WSe2, recoiling Se atom, 2H polytype, bonded to 3 W, 150-atom cell at 0 K, at r2SCAN+rVV10's lattice, kicked along [0.7 0.3 -1 0.48], 31° from pointing at a bonded neighbour, on a line that passes 0.9 Å from the Se atom 4.6 Å ahead, one trajectory after a recoil of 67.5 eV by r²SCAN molecular dynamics -> E_pot(t = 6.21 fs) − E_pot(perfect crystal) 7.41 eV, E_pot(t = 8.09 fs) − E_pot(perfect crystal) 13.56 eV, E_pot(t = 12.27 fs) − E_pot(perfect crystal) 25.33 eV, E_pot(t = 18.28 fs) − E_pot(perfect crystal) 19.88 eV, E_pot(t = 28.27 fs) − E_pot(perfect crystal) 18.41 eV, E_pot(t = 41.34 fs) − E_pot(perfect crystal) 26.38 eV
surface reaction SiH3Cl_ad → SiH2Cl_ad + H_ad on Si-terminated CoSi2(111) in the presence of 9.9 coadsorbed Cl per nm², 1.12 nm² cell by harmonic transition-state theory on rev-vdW-DF2 (remark: this method missed its lab check on clean surfaces' barriers; the surface itself rearranges; the layer has a lower arrangement that the search missed; the layer rearranges into a higher form than its reference, and a lower one may exist; may include a further rebuilding of the surface; DFT didn't follow the whole path) -> lg(k_fwd/s⁻¹) at 200 °C -5.2, lg(k_fwd/s⁻¹) at 300 °C -2.3, lg(k_fwd/s⁻¹) at 400 °C -0.3
the reaction Si3H8* → SiH3SiH2SiH2* + H* on Si-terminated C54-TiSi2(111) precovered with 15.4 F per nm², 1.36 nm² cell by rev-vdW-DF2 (remark: the layer has a lower arrangement that the search missed; the surface itself rearranges; counts from the reactant's rearranged layer; may include a further rebuilding of the surface) -> Si–H distance in the transition state, breaking bond 1.93 Å, modulus of the imaginary harmonic frequency of the transition structure on a rigid slab 687 cm^-1, net QTAIM charge on the adsorbate in the transition state -0.07 e, ΔE_ZPE‡ for the forward reaction -0.06 eV
gaseous ZrCpMe2, name: (cyclopentadienyl)dimethylzirconium by binary-encounter-Bethe (BEB) theory on G0W0 levels//ωB97X-D3(BJ) (remark: not checked against measurements) -> ⟨σ_ion v⟩ for Maxwellian electrons at kT_e = 2 eV 1.8e-15 m³/s, ⟨σ_ion v⟩ for Maxwellian electrons at kT_e = 3 eV 9.6e-15 m³/s, ⟨σ_ion v⟩ for Maxwellian electrons at kT_e = 5 eV 4.7e-14 m³/s, ⟨σ_ion v⟩ for Maxwellian electrons at kT_e = 10 eV 2e-13 m³/s
adsorbate-free cubic-phase TaN(100) with structural distortion, surface Ta atom (bonded to 5 N, and to N of the adsorbate; 0.6 Å below the adsorbate-free surface's top heavy atom; one of 2 alike) beside intact adsorbed SiH2(NHtBu)2, coverage 0.65 per nm² by PBEsol ΔSCF on r²SCAN+rVV10 geometries (remark: its lab check passed, but had no case like this; the thin slab distorts; the surface is metastable, as it has a lower form; the slab is probably too thin, so it may be 0.4 eV off; its calibration, in a metal, may not carry over) -> Ta 4f7/2 binding energy (referenced to the Fermi level, calibrated to one measured line) 23.62 eV
Mn-for-Al substitution at the CSL interface of NiAl(110) and 3C-SiC(111) (Si-terminated), one solute atom per 1.16 nm², matched at 10:14 surface cells, rotated by 10.9°, SiC strained by 1.4% and -0.6% by PBEsol (remark: the same calculation in r2SCAN missed its lab check; an idealized interface, with no sites tried inside the SiC; includes a transfer of charge that parted faces wouldn't have) -> change in Griffith work of interfacial separation per solute atom (Rice-Wang, negative if embrittling), solute on the SiC fracture surface 1.84 eV
SiH3(NiPr2) adsorbed on Ge(100)-(2×1), with one OH and one H on each dimer, and every OH on the same side of the row, coverage 0.78 per nm², intact by ωB97M-V//r²SCAN+rVV10 (remark: not checked against measurements; at best metastable, as a reacted form is lower in r2SCAN+rVV10) -> electronic adsorption energy ΔE_ads, exothermic negative -0.78 eV
fluorinated m-ZrO2(001) (7.5 bridging F nm⁻²) after exchange of 5.6 O nm⁻² for 2 F apiece, reaction O(surface) + F2(g) → 2 F(surface) + 1/2 O2(g), 1.07 nm² cell by r²SCAN+rVV10 (remark: not checked against measurements) -> average ΔE of reaction over the coverage range from zero to the present coverage -4.72 eV
boron monoarsenide (F-43m, no. 216), in compression along [111], other stresses relaxed by r2SCAN -> transverse strain ε_[1-10] under an applied compressive strain of 12% 1.8 %, transverse strain ε_[1-10] under an applied compressive strain of 14% 2.3 %, transverse strain ε_[1-10] under an applied compressive strain of 16% 2.8 %, transverse strain ε_[1-10] under an applied compressive strain of 18% 3.4 %, transverse strain ε_[1-10] under an applied compressive strain of 20% 4.1 %, transverse strain ε_[1-10] under an applied compressive strain of 22% 4.9 %
an O vacancy with added 2 F near the interface of orthorhombic HfO2(100) on amorphous SiO2, 0.3 Å into the orthorhombic HfO2 from interface 1 by TASK (remark: one site in one model; shallow levels aren't counted) -> stable charge state with the Fermi level at the VBM of orthorhombic HfO2 2 e, favoured charge state with the Fermi level at the conduction band edge of orthorhombic HfO2 0.00 e
non-crystalline In-Ga oxide of metal composition In:Ga = 1:2, O atom (bonded to 2 In and 1 Ga at 1.79 to 2.17 Å) (the lower in coupling of 2 such), defect-free, quenched sample 3 by r2SCAN (remark: such values missed their lab check; a learned potential made the glass) -> electric quadrupole coupling constant C_Q of the O-17 nucleus -3.70 MHz, quadrupolar asymmetry 0.77
reaction NiCp(NO)* → Ni(Cp)* + NO* on Ni-terminated δ-Ni2Si(100) (axes b < a < c) precovered with 4.8 I per nm², 1.05 nm² cell by harmonic transition-state theory on rev-vdW-DF2 (remark: this method missed its lab check on clean surfaces' barriers; no saddle was found on the path; may be too fast, as any rise to the separated fragments isn't counted) -> lg(k_fwd/s⁻¹) at 200 °C 10.8, lg(k_fwd/s⁻¹) at 300 °C 11.4, lg(k_fwd/s⁻¹) at 400 °C 11.8, log10 of the reactive sticking coefficient at 300 °C, neglecting site blocking by the layer 0.0
the reaction Zn(C2H5)(acac)* → Zn(acac)* + C2H5* on Co(0001), acac: acetylacetonate by optB88-vdW//rev-vdW-DF2 (remark: the same calculation in rev-vdW-DF2 missed its lab check) -> apparent activation barrier, referenced to the gas-phase reactant -1.51 eV
HCOOH* dissociating to HCO* + OH* on Ru(10-15) carrying 1.8 preadsorbed (Cp) per square nanometre, 1.69 nm² cell by harmonic transition-state theory on optB88-vdW//rev-vdW-DF2 (remark: the same calculation in rev-vdW-DF2 missed its lab check on clean surfaces' barriers; any barrier to entering the layer is left out) -> log10 of the reactive sticking coefficient at 300 °C, neglecting site blocking by the layer 0.0
YF3(010) with one added YF3 unit, reaction Y* + 3 F* + 2 Hhfac(g) → YF(hfac)2(g) + 2 HF(g) at the added Y atom (originally bonded to 6 F), 1.66 nm² cell by r²SCAN+rVV10 (remark: this method missed its lab check on which materials etch) -> net reaction energy per atom removed 2.10 eV
In-Ga-Zn oxide (amorphous, 2:1:3 metal atomic ratio), O atom (bonded to 2 Ga and 2 Zn; 3.03 Å from the defect) at an O vacancy holding one H (charge -1; as H on metal; the missing O was bonded to 2 In and 2 Zn; nearest metals Zn at 1.7 Å, In at 1.8 Å, Zn at 2.0 Å, In at 2.4 Å and In at 3.5 Å) by r2SCAN (remark: not checked against measurements; a learned potential made the glass; it may ionize in a larger cell; metals trap two of the electrons, and in HSE06 such forms are almost never as stable as charge +1; without the cell's charged background, about 0.2 eV higher per unit of positive charge; with the core hole its sign may differ) -> O 1s binding energy shift in the initial-state approximation, relative to the O mean in the pristine film 0.54 eV, ΔEB(O 1s, initial state) with respect to the same site in the defect-free cell 0.10 eV
beta-gallia (C2/m, no. 12), pair made of a vacancy on the O sublattice and S at the O position, on the O site with 3 Ga neighbours at a mean 1.91 Å and the O site with 3 Ga neighbours at a mean 1.87 Å, net spin 1 μB at charge +1 and 0 μB at charge 0, in a metastable form at charge +1 by HSE06 (remark: one charge is never the lowest (negative U); such values missed their lab check) -> E(q = +1, Req of q = 0) − E(q = +1, Req of q = +1) 1.07 eV, HR factor, q = +1, starting at the q = 0 geometry 38, 1D effective phonon energy ħΩ, charge +1, +1/0 CCD 23 meV, E(q = 0, Req of q = +1) − E(q = 0, Req of q = 0) 1.27 eV, HR factor, q = 0, starting at the q = +1 geometry 37, 1D effective phonon energy ħΩ, charge 0, +1/0 CCD 29 meV
zinc(II) oxide, pair made of N at the O position and Li at the Zn position, charge -1, spin 1/2, about C3v symmetry, nucleus: Li with 3 O at 1.92 Å and 1 N at 2.32 Å, part of the defect, 2.32 Å from the atom with the most spin by PBEsol on HSE06 geometries -> isotropic hyperfine constant a(⁷Li) 4.49 MHz, lithium-7 axial hyperfine parameter (A∥ − a_iso)/2 3.06 MHz, nuclear quadrupole coupling constant of lithium-7 -0.25 MHz, site spin magnetisation (Voronoi-cell integration) 0.036 electrons
In-Ga-Zn oxide (amorphous, 1:4:1 metal atomic ratio), O atom (neighbours Ga at 1.85 Å (which has 4 O), Zn at 1.89 Å (4 O), In at 2.05 Å (5 O); 3.82 Å from the defect) at an O vacancy (charge +2; the missing O was bonded to 1 In and 2 Ga; nearest metals Ga at 1.7 Å, Ga at 2.1 Å, In at 2.8 Å, Zn at 3.0 Å and Ga at 3.4 Å), 1 eV broadening, energy scale calibrated to ZnO's measured peak by LAK with a full core hole on r²SCAN geometries (remark: such values missed their lab check; a learned potential made the glass) -> photon energy at which the O K-edge absorption cross section first reaches 0.25 Mb 531.57 eV, O K-edge XAS intensity-weighted average energy (IWAE, 528–548 eV) 538.91 eV, photon energy of the 1st of 4 absorption maxima at the oxygen K edge 533.0 eV, O K-edge photoabsorption peak location (no. 2 of 4) 534.5 eV, E_peak (O K-edge absorption, peak 3 of 4) 540.4 eV, photon energy of the 4th of 4 absorption maxima at the oxygen K edge 542.2 eV
tantalum monocarbide (Fm-3m, no. 225), Ir at the Ta position, rich limits set by the pure elements or spontaneous vacancies, ignoring other compounds by RPBE on r²SCAN geometries (remark: not checked against measurements) -> dissolution energy of Ir from bulk Ir (Ta-rich) 3.35 eV, dissolution energy of Ir from bulk Ir (C-rich) 2.94 eV
initially clean SrO-terminated tetragonal SrTiO3(001) slab with 5.0 HF per square nanometre adsorbed, removal of one surface atom as H2O(g), 1.21 nm² cell by r²SCAN+rVV10 (remark: not checked against measurements; a rebuilt layer, which a real surface needn't reach; an upper bound) -> ΔE_removal at the most favorable site found, with any ligands drawn from the surface 1.37 eV
bare tetragonal W2N(001), of the β-Mo2N type, ordered monolayer of the amine C12H27N (R-NH2 → RNH2*, R = dodecyl) by r²SCAN+rVV10 on rev-vdW-DF2 geometries (remark: this kind of calculation missed its lab check) -> more stable of the coverages 3.64 and 5.46 by energy per molecule 3.64 molecules/nm²
amorphous In-Zn oxide (In:Zn = 1:3), O atom (bonded to 4 Zn at 1.94 to 2.13 Å), defect-free, quenched sample 5 by HSE06 on r²SCAN geometries (remark: such values missed their lab check; a learned potential made the glass) -> electric quadrupole coupling constant C_Q of the O-17 nucleus 1.13 MHz
hafnium diboride (P6/mmm, no. 191), vacancy-mediated Nb diffusion, on Hf's site, paired with a vacancy of Hf by optB86b-vdW on r²SCAN geometries (remark: the same calculation in r2SCAN missed its lab check; may not be converged with the cell's size) -> activation energy of diffusion at a fixed vacancy concentration 6.66 eV
clean m-HfO2(001), F atom (bonded to Si) of intact adsorbed SiF4, coverage 0.95 per nm² by r²SCAN ΔSCF on r²SCAN+rVV10 geometries (remark: its lab check passed, but had no case like this; the surface is metastable, as it has a lower form; at best metastable, as a reacted form is lower; a bond of the surface opens) -> F 1s core-level binding energy (CLBE, from the surface's pre-adsorption vacuum level, aligned to one measured peak) 692.81 eV
gaseous Nb(NEt2)3, name: tris(diethylamido)niobium by binary-encounter-Bethe (BEB) theory on G0W0 levels//ωB97X-D3(BJ) (remark: not checked against measurements) -> ⟨σ_ion v⟩ for Maxwellian electrons at kT_e = 2 eV 3.7e-15 m³/s, ⟨σ_ion v⟩ for Maxwellian electrons at kT_e = 3 eV 1.8e-14 m³/s, ⟨σ_ion v⟩ for Maxwellian electrons at kT_e = 5 eV 8.9e-14 m³/s, ⟨σ_ion v⟩ for Maxwellian electrons at kT_e = 10 eV 4e-13 m³/s
the reaction MoH* + H* → Mo* + H2* on Mo/Si-terminated tetragonal MoSi2(110) by harmonic transition-state theory on r²SCAN+rVV10//rev-vdW-DF2 (remark: the same calculation in rev-vdW-DF2 missed its lab check on barriers) -> base-10 logarithm of the per-site forward rate constant in s⁻¹ at 200 °C and unit coverages 9.0, base-10 logarithm of the per-site forward rate constant in s⁻¹ at 300 °C and unit coverages 9.7, base-10 logarithm of the per-site forward rate constant in s⁻¹ at 400 °C and unit coverages 10.2, 300 °C reverse rate constant per site at unit coverages, log10(k/s⁻¹) 11.9
N dangling bond (backed by three Si) near the interface of Si3N4 on Si(111), 5.2 Å into the amorphous Si3N4 from interface 1, total charge 0, reaction: N-H + H′2 → N-H′ + HH′ by HISS (remark: one path at one site in one model; more than one step, with one saddle converged; not checked against measurements) -> ΔE‡ (forward) 1.74 eV, reverse energy barrier 1.74 eV
PtSSe (S-Pt-Se from the bottom) on PtS2 bilayer with the top layer displaced halfway from the AbC AcB toward the AbC BaC stacking, sites lettered from the bottom, anions in capitals, strained to a common lattice by LDA (remark: not checked against measurements) -> E − E(AbC AcB) 33.68 meV per unit cell, perpendicular distance between facing atomic planes of neighbouring layers 2.728 Å, dipole potential step (upper vacuum relative to lower vacuum) 652.4 mV
first-order saddle point on the gas-phase protolysis pathway from SiH3F + H2 to SiH4 + HF, singlet path by ωB97X-D3(BJ) -> imaginary frequency magnitude 1151 cm^-1, r(Si–H) for the extra bond linking the two reactants 1.80 Å, Si-H Mayer bond order (extra bond between the reactants) 0.20, Hirshfeld charge of the first reactant fragment -0.09 e
elementary step Hf(NH2)Br* → HfBr* + NH2* on HfN(100) with mixed Hf/N termination by r²SCAN+rVV10//rev-vdW-DF2 (remark: this method puts whole depositions too far uphill) -> ΔE_rxn (species adsorbed separately) 1.34 eV
hydroxylated (0001) surface of α-Al2O3 with OH coverages of 5.1 nm⁻² (terminal) and 5.1 nm⁻² (bridging), C atom (in C9H24HfN3; bonded to 2 H, N and C; one of 3 alike) of the adsorbed product of the step O-H* + Hf(NEtMe)4 → O-Hf(NEtMe)3* + HNEtMe, coverage 0.73 per nm² by r²SCAN on r²SCAN+rVV10 geometries (remark: the product may have lower forms) -> Bader charge on C in the ground state 0.41 e, Bader charge of C with the core hole (hole charge included) -0.71 e, Bader electrons gained by the adsorbate upon core-hole creation (overestimates the charge transfer) 0.09, difference between the highest and lowest initial-state C 1s shifts of like atoms 0.25 eV